formula & space group & functional & net spin moment [Bohr magnetons per atom] \\
\hline
BaSbS3 & P21/c & r2SCAN+rVV10 & 0.00 \\
LuNiSi3 & Cmmm & DFT (r2SCAN) & 0.00 \\
Cu$_2$ICl & I$\bar{4}$2d, no. 122 & r2SCAN+rVV10 & 0.00 \\
La$_7$Ac$_2$In$_3$N$_3$ & Cmmm, no. 65 & DFT (PBE) & 0.00 \\
AlOCl & Pmmn, no. 59 & HSE06+D3 & 0.00 \\
Nb$_6$Mo$_3$O$_{18}$(SeO$_3$)$_4$(SeO$_4$)$_2$ & C2, no. 5 & HSE06+D3 & 0.00 \\
Zr$_3$Mo$_2$Ga$_4$ & P6$_3$/mcm, no. 193 & DFT (r2SCAN) & 0.00 \\
Ba$_2$BiScO$_6$ & Fm$\bar{3}$m, no. 225 & DFT (r2SCAN) & 0.00 \\